DFT results

pristine (100) surface of TiN, bis(acetylacetonato)dioxomolybdenum adsorbed on a full inhibitor layer of aniline (bound by aniline → C6H6N* + ½ H2; 4.5 per nm²), less one molecule per cell,, 1.78 nm² cell
functional: transition-state theory on r2SCAN+rVV10
remark: not checked against measurements; it binds more strongly between the inhibitors; its electronic state is in doubt; rates may be too high at low temperature; with estimated vibrations
Arrhenius activation energy for molecular desorption (250 °C): 0.80 eV
log10 of the desorption prefactor of the molecularly adsorbed species in s⁻¹ at 250 °C: 18.6
log10 of the molecular desorption rate constant in s⁻¹ at 150 °C: 9.0
log10 of the molecular desorption rate constant in s⁻¹ at 250 °C: 10.8
log10 of the molecular desorption rate constant in s⁻¹ at 350 °C: 12.1